Computed values

Compound  Space group  Case  Theory  Remark  Magnetic moment per atom [Bohr magnetons per atom]
(100) Co₄Ni₅ surface  I4/mmm, no. 139  11.0 Å thick layer  SOGGA  -  1.15
(110) Fe₄Ir surface  I4/m, no. 87  13.7 Å thick layer  r²SCAN  -  2.46
(110) Fe₅CoNi₄ surface  P4/mmm, no. 123  5.2 Å thick layer  HSE  -  2.11
UPO4Cl  Cmcm  (001) surface, 7.0 Å film  MS-PBEl  -  0.29
K2CuO2  -  (110) film, about 11 Å thick (on the ordered crystal's own axes)  r²SCAN  -  0.20
(11-20) RuNi₂Cu surface  R3m, no. 160  6.4 Å thick layer  BLYP  doubtful  0.35
(100) Fe₇Co surface  I4/mmm, no. 139  5.9 Å thick layer  HSE  -  2.83
(111) L12 MnPd₃ surface  -  8.9 Å thick layer  HSE  -  1.30
MnPt₅  C2/m, no. 12  -  r²SCAN  not the ground state  0.79
(11-20) CuFeSb surface  R3m, no. 160  4.1 Å thick layer  HSE  -  1.17
PbMnBr4  P2/m  sheet, 2 layers  r²SCAN+rVV10  -  0.83
GdB2  -  (11-20) film, about 8 Å thick, with Y for the outermost Gd  GGA-PBEsol  -  1.42
HfCrFeAl  F-43m, no. 216  -  HSE  doubtful  0.75
(001) beta-BiFeO₃ surface  Pnma, no. 62  5.4 Å thick layer  GGA-PBEsol  not the ground state  0.80
Ir2CoPt  P4mm  -  GGA-PBEsol  doubtful  0.34
Fe₂Pt₃Ni₄  C2/m, no. 12  -  HSE  -  1.29
(10-10) MnFeSi surface  P-62m, no. 189  21.8 Å thick layer  GGA-PBEsol  -  1.39
Mg₄NiRhCo₂Sb₄  I222, no. 23  -  HSE  -  0.29
CrAsTe  P2₁3, no. 198  -  HSE  -  1.00
Ag3MnF7  Cm  -  HSE03  -  0.27
FeNi₂  -  (001) film, ≈9-Å-thick layer  GGA-PBEsol  -  1.37
(110) Ti₂CrRh surface  P4/mmm, no. 123  8.5 Å thick layer  GGA-PBEsol  -  0.30
Ru2Co5  -  (0001) film, about 14 Å thick ({111} on the underlying cubic axes), with Fe for the outermost Ru  HSE  -  2.26
ScCo₂  P6₃/mmc, no. 194  -  HSE03  -  0.94